Simulation summary

When Li<sub>2</sub>Tl<sub>3</sub>NpF<sub>9</sub> (space group P-3m1) is calculated with r²SCAN, the nearest neighbours (Li–F) is 2.06 Å, the nearest neighbours (Np–F) is 2.18 Å and the nearest neighbours (Tl–F) is 2.58 Å.
When FrAuThTe<sub>3</sub> (space group Cmcm) is calculated with r2SCAN+rVV10, the nearest neighbours (Au–Te) is 2.77 Å, the nearest neighbours (Th–Te) is 3.11 Å and the nearest neighbours (Fr–Te) is 3.85 Å.